{"formula": "VPO₃", "case": "free-standing 2D crystal", "xc": "DFT-HSE06", "remark": "doubtful: a missing or small moment may come from starting with too little spin, or none", "conduction band minimum below the vacuum level [eV]": 5.0}